{"formula": "dissociation of adsorbed HI into H* and I* on Rh(111) at an I precoverage of 6.0 nm⁻²", "case": "1.01 nm² surface supercell", "xc": "optB88-vdW//rev-vdW-DF2", "remark": "the same calculation in rev-vdW-DF2 missed its lab check on clean surfaces' barriers; the saddle is mainly another motion than the bond's breaking", "activation barrier from the adsorbed reactant [eV]": 0.21, "reverse activation barrier from the separately adsorbed products [eV]": 1.10}
{"formula": "Si(111), with one H on each top Si atom, after adsorbing 6.9 H per nm²", "case": "reaction 1/2 H2(g) → H(surface), 1.15 nm² cell", "xc": "r2SCAN+rVV10", "remark": "this method missed its lab check on metals; a rebuilt layer, which a real surface needn't reach", "mean reaction energy (from zero up to this coverage) [eV]": 0.13, "mean reaction energy (from 5.2 per nm² up to this coverage) [eV]": 0.23}
{"formula": "wurtzite-type Al₀.₆₇Sc₀.₃₃N with yttrium substituted on 8.33% of the cation sites", "case": "(0001) layer under equibiaxial strain of +1%, one Al₂₈Sc₁₆Y₄N₄₈ special quasi-random cell, domain-wall-free polarity inversion through the h-BN-like layered structure", "xc": "DFT-LDA", "spontaneous polarization (half the charge switched along c) [μC/cm²]": 89.9}
{"formula": "a-GaZnO (Ga:Zn = 1:2)", "case": "O atom (bonded to 1 Ga and 3 Zn; 3.94 Å from the defect) at an O vacancy holding one H (charge +1; as H on metal; the missing O was bonded to 2 Ga and 1 Zn; nearest metals Ga at 1.8 Å, Zn at 1.9 Å, Zn at 2.5 Å, Ga at 3.2 Å and Zn at 3.6 Å)", "xc": "HSE06 on r2SCAN geometries", "remark": "such values missed their lab check; a learned potential made the glass; includes a lasting rearrangement of the glass", "quadrupole coupling C_Q of ¹⁷O [MHz]": -0.98}
{"formula": "the gas-phase reaction Sc(Me-amd)Cp2 → Sc(CH3)Cp2 + CH3NCNCH3", "case": "Me-amd: N,N'-dimethylacetamidinate", "xc": "PBE0-D3(BJ)", "remark": "the same calculation in ωB97M-V missed its lab check on main-group barriers; the saddle lies below the separated products; a bond opens before this saddle, over an unknown barrier", "activation enthalpy at 298 K (one step) [kJ/mol]": 243.2, "activation entropy at 298 K and 1 bar (one step) [J/(mol K)]": -8}
{"formula": "F on O's site in amorphous Ga-Zn oxide (Ga:Zn = 1:1)", "case": "at an O site originally bonded to Ga at 1.83 Å, Ga at 1.88 Å, Zn at 1.99 Å, Fermi level at the conduction band minimum, against ½F2 and ½O2", "xc": "DD-PBE0", "remark": "a learned potential made the glass; not checked against measurements; one site in one model", "formation energy (charge +1) [eV]": 0.83}
{"formula": "gas-phase dissociative ionization e⁻ + In(tBu)3 → In(tBu)2 + tBu⁺ + 2 e⁻", "xc": "PBE0-D3(BJ)//ωB97X-D3(BJ)", "remark": "not checked against measurements", "thermochemical threshold energy at 0 K [eV]": 8.63}
{"formula": "defect complex of an oxygen vacancy and an added nitrogen atom near the a-HfO₂/a-In₃GaZn₂O₈ heterointerface", "case": "6.4 Å from interface 1 on the amorphous In₃GaZn₂O₈ side", "xc": "r2SCAN meta-GGA", "remark": "one site in one model; not checked against measurements", "binding energy (positive if bound) relative to a free N atom (charge 0 before and after) [eV]": 3.59}
{"formula": "the gas-phase dissociative ionization e⁻ + SbH2(SMe) → SbH(SMe) + H⁺ + 2 e⁻", "xc": "B2GP-PLYP-D3(BJ)//ωB97X-D3(BJ)", "remark": "not checked against measurements", "thermochemical threshold energy at 0 K [eV]": 16.14}
{"formula": "m-HfO₂", "case": "Na at the Hf position, total spin moment of 1 μB in the 0 charge state and 0 μB in the -1 charge state, with a metastable structure in the -1 charge state", "xc": "DD-r2SCAN", "remark": "such values missed their lab check", "vertical emission energy if radiative (electron capture at charge 0) [eV]": 2.80, "vertical photoionization energy (electron release from charge -1) [eV]": 6.13}
{"formula": "perovskite SrTiO3", "case": "(001) film at +0.5% biaxial strain, space group Ima2", "xc": "r2SCAN+rVV10", "remark": "not checked against measurements; its symmetry isn't settled", "mean bond length of Sr [Å]": 2.746, "shortest bond of Sr [Å]": 2.633, "effective coordination number of Sr": 11.6, "largest displacement of Sr from its ideal site [Å]": 0.07, "mean bond length of Ti [Å]": 1.949, "shortest bond of Ti [Å]": 1.900}
{"formula": "gaseous tetraisopropoxotitanium (Ti(OiPr)4)", "case": "C atom (bonded to H, O and 2 C; one of 4 alike), isolated-molecule calculation", "xc": "HSE06 ΔSCF on r2SCAN+rVV10 geometries", "core-level C 1s binding energy (from the vacuum level, calibrated to one measured line) [eV]": 291.81, "core-level C 1s binding-energy shift (relative to C bonded to 4 H in gaseous CH4) [eV]": 0.97}
{"formula": "a-In–Ga–Zn–O with cation ratio In:Ga:Zn = 4:2:3", "case": "In atom (bonded to 5 O; to 6 O without the defect; 3.95 Å from the defect) at interstitial H (charge -1; as H on metal; nearest metals Zn at 1.6 Å, Zn at 2.0 Å, Ga at 2.5 Å, In at 3.2 Å and In at 3.2 Å)", "xc": "LAK on r2SCAN geometries", "remark": "such values missed their lab check, which had only other elements; a learned potential made the glass; usually not the lowest form at this charge", "quadrupole coupling C_Q of ¹¹⁵In [MHz]": -212}
{"formula": "amorphous Ti₄₂C₁₇N₄₁ with one added V atom", "case": "starting positions at the largest voids, after relaxation, mean over sites", "xc": "r2SCAN meta-GGA", "remark": "a learned potential made the glass", "Bader charge of V (at rest) [e]": 1.44, "Bader volume of V (at rest) [Å³]": 9.8, "magnetic moment of V (at rest) [μB]": 1.20, "distance from V to its nearest atom (at rest) [Å]": 2.01}
{"formula": "single Ti adatom on free-standing pristine monolayer 1H-MoS₂ under 6% biaxial tensile strain", "xc": "rev-vdW-DF2 on r2SCAN+rVV10 geometries", "remark": "not checked against measurements; may not be converged; a trap on the path costs more to leave; the highest hop lies on one face, not in the crossing", "barrier to pass through the sheet from where it lands [eV]": 0.52}
{"formula": "amorphous In-Ga-Zn oxide (In:Ga:Zn = 2:1:2)", "case": "O atom (bonded to 3 In and 1 Zn; 2.83 Å from the defect) at an O vacancy holding two H (charge 0; as two H on metals; the missing O was bonded to 2 In, 1 Ga and 1 Zn; nearest metals Zn at 1.9 Å, In at 2.2 Å, Ga at 2.3 Å, In at 2.6 Å and Zn at 3.1 Å)", "xc": "LAK on r2SCAN geometries", "remark": "such values missed their lab check; a learned potential made the glass; includes a lasting rearrangement of the glass", "quadrupole coupling C_Q of ¹⁷O [MHz]": 2.95}
{"formula": "clean α-Al₂O₃(0001)", "case": "surface O atom (bonded to 3 Al, and to Si of the adsorbate; 0.1 Å below the adsorbate-free surface's top heavy atom; one of 2 alike) beside reacted trisilylamine (split into H8NSi3 (on Al and O) and H (on Al)), θ = 0.73 nm⁻²", "xc": "HSE06 ΔSCF on r2SCAN+rVV10 geometries", "remark": "its lab check passed, but had no case like this; other products may be lower", "core-level O 1s binding energy (from the vacuum level of the adsorbate-free surface, calibrated to one measured line) [eV]": 536.30, "core-level O 1s binding-energy shift (relative to the substrate's own line) [eV]": 1.06}
{"formula": "monoclinic ZrO₂", "case": "Sb at the Zr position, +1 charge state, 1 × 10²⁰ defects per cm³, excluding phonon scattering by free carriers", "xc": "r2SCAN + T-matrix and Boltzmann transport", "remark": "this method missed its lab check on dopants that give free carriers; the defect's scattering is probably a little low; the host's anharmonic force constants fit less well than usual", "mean phonon-defect scattering rate (1.5 THz) [ns⁻¹]": 13, "mean phonon-defect scattering rate (2 THz) [ns⁻¹]": 110, "mean phonon-defect scattering rate (3 THz) [ns⁻¹]": 50, "mean phonon-defect scattering rate (4 THz) [ns⁻¹]": 52, "mean phonon-defect scattering rate (6 THz) [ns⁻¹]": 62, "mean phonon-defect scattering rate (8 THz) [ns⁻¹]": 85}
{"formula": "bixbyite In₂O₃", "case": "In-site vacancy, charge +1, spin 1, on the In site with 6 O at a mean 2.19 Å, about C1 symmetry, nucleus: In with 5 O at 2.10 to 2.19 Å, 4.58 Å from the atom with the most spin, mean of 2 alike", "xc": "HSE06 hybrid DFT", "remark": "a lower, rearranged state exists; the state is in doubt; the isotropic part lacks core polarization", "isotropic ¹¹⁵In hyperfine coupling a [MHz]": -14.6, "axial ¹¹⁵In hyperfine coupling b (A∥ = a + 2b) [MHz]": 0.35}
{"formula": "gas-phase dissociative electron attachment e⁻ + RuCpH(CO) → RuH(CO) + Cp⁻", "xc": "B2GP-PLYP-D3(BJ)//ωB97X-D3(BJ)", "remark": "not checked against measurements", "thermochemical threshold energy at 0 K [eV]": 2.20}
{"formula": "gaseous tricarbonyl(2,3-dimethylbutadiene)ruthenium (Ru(dmbd)(CO)3)", "case": "C atom (bonded to O and Ru; one of 3 alike), isolated molecule", "xc": "r2SCAN ΔSCF on r2SCAN+rVV10 geometries", "remark": "its lab check passed, but lacked some of these elements", "core-level C 1s binding energy (from the vacuum level, calibrated to one measured line) [eV]": 293.00, "core-level C 1s binding-energy shift (relative to C bonded to 4 H in gaseous CH4) [eV]": 2.16, "initial-state part of the C 1s shift (relative to C bonded to 4 H in gaseous CH4) [eV]": 3.73, "final-state (screening) part of the C 1s shift (relative to C bonded to 4 H in gaseous CH4) [eV]": -1.57}
{"formula": "clean Mo(110)", "case": "tricarbonyl(trimethylenemethane)ruthenium adsorbed, 1.12 nm² supercell, gas pressure 10 Pa", "xc": "transition-state theory on optB88-vdW//r2SCAN+rVV10", "remark": "not checked against measurements; the adsorbed molecule has a nearly broken bond", "log10 of the equilibrium fractional coverage by the intact molecule, ignoring reactions (250 °C)": 0.0}
{"formula": "AlH3(NMe3) adsorbed on Ru(0001), with a full layer of H in fcc hollows", "case": "intact molecule, surface coverage 0.99 nm^-2", "xc": "r2SCAN+rVV10", "remark": "not checked against measurements", "adsorption energy (negative if bound) [eV]": -1.44}
{"formula": "a-In–Ga–Zn–O with cation ratio In:Ga:Zn = 1:1:4", "case": "Zn atom (bonded to 4 O; 2.48 Å from the defect) at interstitial H (charge -1; as a hydroxyl; nearest metals Zn at 2.5 Å, Zn at 2.5 Å, Zn at 2.5 Å, Zn at 2.6 Å and Zn at 3.1 Å)", "xc": "r2SCAN meta-GGA", "remark": "such values missed their lab check; a learned potential made the glass; metals trap two of the electrons, and in HSE06 such forms are almost never as stable as charge +1", "quadrupole coupling C_Q of ⁶⁷Zn [MHz]": -16.0, "field-gradient asymmetry η": 0.79}
{"formula": "a-In–Ga–Zn–O with cation ratio In:Ga:Zn = 5:1:6", "case": "Zn atom (bonded to 4 O; 3.52 Å from the defect) at an O vacancy (charge +2; the missing O was bonded to 1 In, 1 Ga and 2 Zn; nearest metals In at 2.2 Å, Zn at 2.6 Å, Zn at 2.8 Å, Ga at 2.9 Å and Zn at 3.0 Å)", "xc": "HSE06 on r2SCAN geometries", "remark": "such values missed their lab check; a learned potential made the glass; the structure isn't a minimum in HSE06", "quadrupole coupling C_Q of ⁶⁷Zn [MHz]": 33.0}
{"formula": "the gas-phase reaction PH2(OiPr) → PH + iPrOH", "xc": "ωB97M-V//PBE0-D3(BJ)", "remark": "not checked against measurements; the products need a change of spin", "activation enthalpy at 298 K (one step) [kJ/mol]": 260.7, "Gibbs energy of activation at 298 K and 1 bar (one step) [kJ/mol]": 260, "Gibbs energy of activation at 500 K and 1 bar (one step) [kJ/mol]": 260, "Gibbs energy of activation at 700 K and 1 bar (one step) [kJ/mol]": 260}
{"formula": "third transition state in the aqueous cleavage of the Si-O bond of Si(OH)3-OSi(OH)3 (a cluster model of SiO2) by HF with H3O⁺", "case": "3 further explicit waters, etchant at 1 mol/L, its parts already together, associative path; at this point: H transfer", "xc": "B3LYP-D4/C-PCM", "Si-O distance (bond to the leaving group) [Å]": 1.868, "magnitude of the imaginary frequency [cm-1]": 525}
{"formula": "gaseous Al(CH2Ph)Cl", "case": "name: (benzyl)chloroaluminium", "xc": "ωB97M-V//ωB97X-D3(BJ)", "remark": "not checked against measurements", "adiabatic electron affinity [eV]": 1.91}
{"formula": "AlN (wurtzite), Zn content 16.7% and Si content 16.7% of cation sites", "case": "(0001) thin film under -1% biaxial strain, one quasirandom Al₃₂Zn₈Si₈N₄₈ supercell", "xc": "r2SCAN+rVV10", "volume per cation site [Å³]": 20.47, "c/a ratio": 1.638, "mean internal parameter u": 0.3766, "mean in-plane stress (positive if tensile) [GPa]": -4.9}
{"formula": "wurtzite AlN", "sg": "P63mc", "case": "P on Al's site, in its lowest form at each charge", "xc": "DD-r2SCAN", "remark": "not checked against measurements", "transition level above valence band (0/-2) [eV]": 5.28, "pressure coefficient of the transition level's height above the valence band (0/-2) [meV/GPa]": 25, "pressure coefficient of the transition level's depth below the conduction band (0/-2) [meV/GPa]": 19}
{"formula": "antipolar orthorhombic (Pbca) Hf₀.₅Zr₀.₅O₂ doped with 3.12 cat.% Mg, charge-compensated by oxygen vacancies on 1.56% of the O sites", "case": "0 GPa, Zr₁₆Hf₁₅MgO₆₃ quasirandom supercell, single configuration", "xc": "r2SCAN meta-GGA", "remark": "not checked against measurements", "shortest edge of the pseudocubic cell [Å]": 5.025, "middle edge of the pseudocubic cell [Å]": 5.092, "longest edge of the pseudocubic cell [Å]": 5.243}
{"formula": "free-standing monolayer h-BN with a four-atom hole (one N and its three neighbours) whose 6 rim atoms each carry one H", "case": "in a periodic sheet of 74 atoms", "xc": "r2SCAN+rVV10", "net spin moment [μB]": 0.00, "radius of the widest straight channel through the sheet (to the nuclei) [Å]": 1.78, "out-of-plane buckling [Å]": 1.87, "largest displacement of an atom as the defect relaxes [Å]": 1.53}